tetragonal MgSnO<sub>2</sub> in P4mm by rev-vdW-DF2 => formation energy from the elements -1.96 eV atom⁻¹
HfO2 in Pca21 by SevenNet-0 (machine-learned potential) => formation energy from the elements -3.57 eV atom⁻¹ [expt.: HfO2 (monoclinic, P21/c): formation enthalpy = -1144.7 kJ/mol (298 K)]
hexagonal InTe in P-6m2 by PBE+D3(BJ) => formation energy from the elements -0.27 eV atom⁻¹ [expt.: InTe (I4/mcm): formation enthalpy = -17.2 kcal/mol (298 K)]
orthorhombic BaPbTi<sub>2</sub>O<sub>6</sub> in Amm2 by PBE (remark: doubtful: it includes the strain energy of another functional's geometry) => formation energy from the elements -2.66 eV atom⁻¹
hexagonal Na<sub>2</sub>Hg<sub>2</sub>CTe in P-6m2 by r²SCAN (remark: doubtful: it includes the strain energy of another functional's geometry) => formation energy from the elements 0.59 eV atom⁻¹
trigonal SrMg<sub>2</sub>CdH<sub>8</sub> in P-3m1 by PBE => formation energy from the elements 0.06 eV atom⁻¹
fluoroperovskite CsCaF<sub>3</sub> by SCAN => formation energy from the elements -3.77 eV atom⁻¹
orthorhombic WMoO<sub>6</sub> in Pmma by PBE => formation energy from the elements -2.06 eV atom⁻¹
tetragonal TiWAl<sub>2</sub>Co<sub>2</sub> in P-4m2 by PBE => formation energy from the elements -0.24 eV atom⁻¹
rhombohedral RuNiSi<sub>4</sub> in R-3m by PBEsol => formation energy from the elements -0.41 eV atom⁻¹
monoclinic Mo<sub>4</sub>Se<sub>5</sub>Te<sub>3</sub> in Cm by PBE+D3(BJ) => formation energy from the elements -0.51 eV atom⁻¹
hexagonal WSnTe<sub>4</sub> in P-6m2 by LDA => formation energy from the elements 0.00 eV atom⁻¹
tetragonal In<sub>5</sub>N<sub>2</sub>Sb<sub>3</sub> in I-4m2 by SevenNet-0 (machine-learned potential) (remark: doubtful: it relaxed to a cell whose proportions differ from the given one's by over 8%) => formation energy from the elements 0.19 eV atom⁻¹
orthorhombic Sr<sub>2</sub>HfPbO<sub>6</sub> in Pmm2 by r²SCAN (remark: doubtful: it includes the strain energy of another functional's geometry) => formation energy from the elements -2.78 eV atom⁻¹
orthorhombic In<sub>2</sub>GaSb<sub>3</sub> in Imm2 by PET-MAD-S 1.6 (machine-learned potential) => formation energy from the elements -0.23 eV atom⁻¹
rhombohedral VBGe<sub>2</sub> in R3m by PET-OMat-S (machine-learned potential) => formation energy from the elements 0.24 eV atom⁻¹
cubic LiSrIn<sub>3</sub>P<sub>4</sub> in P-43m by PBEsol => formation energy from the elements -0.39 eV atom⁻¹
hexagonal Ga<sub>2</sub>B<sub>2</sub>N<sub>3</sub>As in P-6m2 by LDA => formation energy from the elements 0.13 eV atom⁻¹
trigonal TlAlPAs in P3m1 by PBE+D3 (remark: doubtful: it includes the strain energy of another functional's geometry) => formation energy from the elements -0.12 eV atom⁻¹
cubic AgCo<sub>3</sub> in Pm-3m by MACE-MPA-0 (machine-learned potential) => formation energy from the elements 0.38 eV atom⁻¹
TaMoP₂Cl₂ in P-6m2, No. 187 by r2SCAN+rVV10 (remark: doubtful: it includes the strain energy of another functional's geometry) => formation energy from the elements -0.49 eV atom⁻¹
orthorhombic Cd<sub>4</sub>SSe<sub>3</sub> in Pmmm by PET-MAD-S 1.6 (machine-learned potential) => formation energy from the elements -0.68 eV atom⁻¹
WV₂TaCN₃ in #156 by PET-OMAD-S (machine-learned potential) => formation energy from the elements -0.83 eV atom⁻¹
Si6C5Ge in P3m1 by r²SCAN (remark: doubtful: it includes the strain energy of another functional's geometry) => formation energy from the elements -0.09 eV atom⁻¹
monoclinic AuAlCl<sub>2</sub>Br<sub>2</sub> in Cm by PET-OMAD-S+D3(BJ) (machine-learned potential) => formation energy from the elements -0.89 eV atom⁻¹
orthorhombic HNiS<sub>2</sub> in Cmcm by PBEsol => formation energy from the elements -0.26 eV atom⁻¹
GeBiSbS4 in R3m by PET-MAD-S 1.6 (machine-learned potential) (remark: doubtful: it includes the strain energy of another functional's geometry) => formation energy from the elements -0.29 eV atom⁻¹
Zn2TiGeO6 in R3 by MACE-MPA-0+D3(BJ) (machine-learned potential) => formation energy from the elements -2.14 eV atom⁻¹
monoclinic BaFeCrF<sub>7</sub> in C2/c by PBE+U => formation energy from the elements -3.26 eV atom⁻¹
tetragonal TlGaSeTe in P4/mbm by AM05 (remark: doubtful: it includes the strain energy of another functional's geometry) => formation energy from the elements -0.43 eV atom⁻¹
cubic Ti<sub>4</sub>Ni<sub>7</sub>Ge<sub>6</sub> in Im-3m by PBEsol => formation energy from the elements -0.57 eV atom⁻¹
rhombohedral PbAl<sub>2</sub>SnO<sub>6</sub> in R3 by BLYP (remark: doubtful: it includes the strain energy of another functional's geometry) => formation energy from the elements -2.11 eV atom⁻¹